Simulation summary

WFePd6 (P4/mmm), Cu_{Fe} center, 1/4 substitution by TM => density of states within about 0.4 eV of the Fermi energy 0.708 states/eV per atom, near-EF spin polarization -30.00 %, net spin magnetization integrated over the cell 13.05 Bohr magnetons, maximum site-projected spin moment 3.359 Bohr magnetons
Ta4W3Ir (Pmmm), Nb substituting for Ta (next to 2 Ir and 6 W), 1 in 16 by vdW-DF-C09 => density of states within about 0.4 eV of the Fermi energy 0.530 states/eV per atom
Sn4Ge3Si3 (Cm) by r2SCAN => density of states within about 0.4 eV of the Fermi energy 0.136 states/eV per atom
AuCuIn (I4mm), Ni substituting for Cu, 1 in 9 by PBEsol => density of states within about 0.4 eV of the Fermi energy 0.326 states/eV per atom
Ta4Cr3C7 (R3), Hf_{Ta} center (site 1 of 2), 1/8 substitution by HSE06 => density of states within about 0.4 eV of the Fermi energy 0.116 states/eV per atom, near-EF spin polarization -6.83 %, net spin magnetization integrated over the cell 16.52 Bohr magnetons, maximum site-projected spin moment 2.600 Bohr magnetons
Ti2NbSi2 (P4/mbm) by r2SCAN => density of states within about 0.4 eV of the Fermi energy 0.476 states/eV per atom
MnIr2Ga4 (C2/m) by HISS => density of states within about 0.4 eV of the Fermi energy 0.203 states/eV per atom, near-EF spin polarization -25.59 %, maximum site-projected spin moment 4.105 Bohr magnetons
rock-salt GaP (Fm-3m), neutral P-on-Ga antisite, 32-atom cell by PBEsol => density of states within about 0.4 eV of the Fermi energy 0.434 states/eV per atom